| Compound | Case | Theory | Remark | Result |
|---|---|---|---|---|
| 4H-SiC | nitrogen–vacancy complex (N_C–V_Si), 4H polytype, charge -2, spin 1/2, on the hexagonal site of C and the quasi-cubic site of Si, about C1 symmetry, nucleus: Si with 4 C at 1.83 to 1.90 Å, 1.83 Å from the atom with the most spin, the higher in isotropic coupling's size of 2 such | hybrid DFT (HSE06) | the isotropic part lacks core polarization | principal ²⁹Si hyperfine value (smallest in size) 32.1 MHz; principal ²⁹Si hyperfine value (middle in size) 32.4 MHz; principal ²⁹Si hyperfine value (largest in size) 34.3 MHz |
| TiO₂ glass | one H2 molecule, site of lowest insertion energy in one supercell, nearest atom of the unperturbed glass 2.29 Å from its center, tightest contact H–O 2.23 Å | PBE0-D3(BJ) on r²SCAN+rVV10 geometries | not checked against measurements; a learned potential made the glass | solution energy (from the free gas, negative if bound) 0.10 eV |